Simulation summary

With r2SCAN meta-GGA, we obtain for the PdNiSi$_2$ (101) surface [No. 31] (spin polarization neglected) a surface energy of 1.39 J/m^2. Calculations on the Al$_2$Zn (0001) surface [No. 164] with r2SCAN meta-GGA yield a surface energy of 0.80 J/m^2.